Computed values

When ZnS (zinc sulfide) (P63mc, No. 186) (WZ, (0001)[1-100] shear loading, other σ_ij = 0) is calculated with PBEsol (remark: the same calculation in r2SCAN missed its lab check), the τ_ideal (true shear stress, first peak) is 5.45 GPa. We ran HSE06 on a tin-on-aluminum substitution in rhombohedral lanthanum aluminate (R-3c, No. 167) (global-minimum configuration found for each charge state) (remark: rough, as the host's stress is far from linear; it may have changed its form; not checked against measurements) and found that its E_form(ε_biax = -2%) − E_form(ε_biax = 0), (001) plane, q = +1, E_F = E_V is 553 meV.